Simulation summary

GeScSbS4 (space group I-4m2) by GGA-PBE => ΔHf -0.72 eV per atom
Cu1 Ir1 Y4 Zn2 (space group R-3m, rhombohedral) by r2SCAN+SOC (remark: doubtful: it includes the strain energy of another functional's geometry) => ΔHf -0.51 eV per atom
Ag2 Ir3 Ru5 (space group Cmmm, orthorhombic) by PET-OMat-S (machine-learned potential) => ΔHf 0.40 eV per atom
HfTiZr2S8 (space group C2/m) by rSCAN (remark: doubtful: it includes the strain energy of another functional's geometry) => ΔHf -1.74 eV per atom
TiAlB4 (space group Pmmm) by PET-OMat-S (machine-learned potential) => ΔHf -0.51 eV per atom
ordered TlCl0.5Br0.5 (space group Fd-3m, cubic) by GGA-PBEsol => ΔHf -0.92 eV per atom
Ge1 O8 Zr3 (space group I-42m, tetragonal) by GGA-PBE (remark: doubtful: it includes the strain energy of another functional's geometry) => ΔHf -2.98 eV per atom
S1 Se2 Te1 Zn4 (space group Pm, monoclinic) by AM05 (remark: doubtful: it includes the strain energy of another functional's geometry) => ΔHf -0.57 eV per atom